First-principles data

Y2TaNbSe8 [C2] by r2SCAN -> crystallographic density D_x 6.011 g/cm³, average nearest-neighbor distance 2.571 angstrom, cell parameter a 8.180 angstrom, b 14.17 angstrom, lattice parameter c 6.426 angstrom, lattice angle β of the conventional cell 126.5 degrees
Ti2ZrErP2 [I4mm] by PBEsol -> crystallographic density D_x 6.833 g/cm³, average nearest-neighbor distance 2.653 angstrom, cell parameter a 3.730 angstrom, lattice parameter c 14.54 angstrom, ⟨d⟩ from the Er site to its 5 NNs 2.765 angstrom
PbSiTe3 [P-31m] by r2SCAN+rVV10 -> crystallographic density D_x 6.350 g/cm³, average nearest-neighbor distance 2.615 angstrom, cell parameter a 7.248 angstrom, lattice parameter c 7.105 angstrom, average distance d_avg from Pb to the 6 nearest atoms 3.175 angstrom
Al4Cu2Ni [I4/mmm] by r2SCAN -> crystallographic density D_x 5.050 g/cm³, average nearest-neighbor distance 2.503 angstrom, cell parameter a 5.747 angstrom, lattice parameter c 5.849 angstrom, ⟨d⟩ from the Ni site to its 8 NNs 2.503 angstrom
Ag2BrICl2 [P1] by r2SCAN+D3(BJ) -> crystallographic density D_x 4.976 g/cm³, average nearest-neighbor distance 2.544 angstrom, cell parameter a 7.335 angstrom, b 7.510 angstrom, lattice parameter c 7.752 angstrom, average distance d_avg from Cl to the 2 nearest atoms 2.504 angstrom
Pt3Au [I4/mmm] by r2SCAN -> crystallographic density D_x 20.55 g/cm³, average nearest-neighbor distance 2.812 angstrom, cell parameter a 3.996 angstrom, lattice parameter c 7.916 angstrom, ⟨d⟩ from the Pt site to its 12 NNs 2.817 angstrom
Ag2InGaO4 [R-3m], 1 + 1 superlattice by r2SCAN -> crystallographic density D_x 7.230 g/cm³, average nearest-neighbor distance 2.078 angstrom, cell parameter a 3.128 angstrom, lattice parameter c 37.74 angstrom, average distance d_avg from Ga to the 6 nearest atoms 2.043 angstrom, average distance d_avg from In to the 6 nearest atoms 2.142 angstrom
PbB2HfS6 [R-3] by HSE06 -> crystallographic density D_x 4.506 g/cm³, average nearest-neighbor distance 2.003 angstrom, cell parameter a 6.140 angstrom, lattice parameter c 20.31 angstrom, mean distance between the S site and its first-shell neighbors 1.813 angstrom